DFT results

HSE06 predicts that oxygen vacancy in TiN(001)/a-Al2O3/TiN(001) stack with oxygen content raised by 5.2 atoms per nm² (9.3 Å from the electrode's outer plane at interface 2, in the amorphous Al2O3, at a site bonded to 4 Al, 8.6×10¹³ per cm²) (remark: one site in one model) has a charge state at the electrode's Fermi level of 2 e, a number of Bader electrons that the electrode gains from the defect of 0.72 and a shortest distance across the vacancy, Al-Al of 3.23 Å.
r2SCAN predicts that interstitial O in a stack of monoclinic HfO2(010) between Mo(110) electrodes with 5.6 more O per nm² (6.4 Å from the electrode's outer plane at interface 1, in the monoclinic HfO2, 9.4×10¹³ per cm²) (remark: one site in one model; the defect moves or rebonds away from this site) has a charge state at the electrode's Fermi level of -2 e, a number of Bader electrons that the electrode gains from the defect of -0.78, a Bader charge of the O atom of -1.33 e and a length of the O atom's shortest bond, to Hf of 2.06 Å.
r2SCAN predicts that interstitial H in an W(110)-electroded amorphous HfO2 stack with an areal O excess of 6.2 nm⁻² (7.9 Å from the electrode's outer plane at interface 1, in the amorphous HfO2, 8.8×10¹³ per cm²) (remark: one site in one model) has a charge state at the electrode's Fermi level of -1 e, a number of Bader electrons that the electrode gains from the defect of -0.38, a Bader charge of the H atom of -0.54 e and a length of the H atom's shortest bond, to Hf of 1.95 Å.
r2SCAN predicts that substitutional Al on the Hf site in the Ti3AlC(001)/m-HfO2(001)/Ti3AlC(001) metal–insulator–metal stack (5.2 Å from the electrode's outer plane at interface 1, in the monoclinic HfO2, at a site bonded to 7 O, 7.5×10¹³ per cm²) (remark: one site in one model) has a charge state at the electrode's Fermi level of -1 e, a number of Bader electrons that the electrode gains from the defect of -0.13, a Bader charge of the Al atom of 2.60 e and a length of the Al atom's shortest bond, to O of 1.87 Å.
HSE06 gives F_O in the Ru(0001)/a-SiO2/Ru(0001) stack with 1.1 excess O per nm² (7.2 Å from the electrode's outer plane at interface 1, in the amorphous SiO2, at a site bonded to 2 Si, 10.5×10¹³ per cm²) (remark: one site in one model; another charge is nearly as low; includes a false magnetism of the electrode) a charge state at the electrode's Fermi level of 0.00 e, a number of Bader electrons that the electrode gains from the defect of 0.02, a length of the F atom's shortest bond, to Si of 1.57 Å and a Bader charge of the F atom of -0.87 e.
LAK gives an O vacancy in a stack of amorphous ZrO2 between TiN(001) electrodes with 5.2 more O per nm² (9.6 Å from the electrode's outer plane at interface 2, in the amorphous ZrO2, at a site bonded to 3 Zr, 8.6×10¹³ per cm²) (remark: one site in one model; only metastable here) a charge state at the electrode's Fermi level of 1 e and a number of Bader electrons that the electrode gains from the defect of 0.32.
HSE06 predicts that La at Hf's lattice site in an m-HfO2(010) stack between TiN(001) electrodes (8.3 Å from the electrode's outer plane at interface 1, in the monoclinic HfO2, at a site bonded to 7 O, 9.4×10¹³ per cm²) (remark: one site in one model) has a charge state at the electrode's Fermi level of -1 e, a number of Bader electrons that the electrode gains from the defect of -0.46, a length of the La atom's shortest bond, to O of 2.24 Å and a Bader charge of the La atom of 2.18 e.
HSE06 predicts that F doping on the O site in an amorphous HfO2 capacitor stack with Ru(0001) electrodes on both sides (9.1 Å from the electrode's outer plane at interface 1, in the amorphous HfO2, at a site bonded to 3 Hf, 10.5×10¹³ per cm²) (remark: one site in one model; run without spin) has a charge state at the electrode's Fermi level of 1 e, a number of Bader electrons that the electrode gains from the defect of 0.38, a length of the F atom's shortest bond, to Hf of 2.1 Å and a Bader charge of the F atom of -0.81 e.
LAK gives substitutional Al at the Si site in an amorphous SiO2 stack between Mo(110) electrodes with 1.8 extra O/nm² (6.6 Å from the electrode's outer plane at interface 1, in the amorphous SiO2, at a site bonded to 4 O, 8.9×10¹³ per cm²) (remark: one site in one model) a charge state at the electrode's Fermi level of -1 e, a number of Bader electrons that the electrode gains from the defect of -0.40 and a Bader charge of the Al atom of 2.61 e.
LAK gives an O vacancy in a stack of amorphous HfO2 between TaN(001) electrodes with 4.8 more O per nm² (6.1 Å from the electrode's outer plane at interface 2, in the amorphous HfO2, at a site bonded to 3 Hf, 8.0×10¹³ per cm²) (remark: one site in one model) a charge state at the electrode's Fermi level of 2 e and a number of Bader electrons that the electrode gains from the defect of 1.01.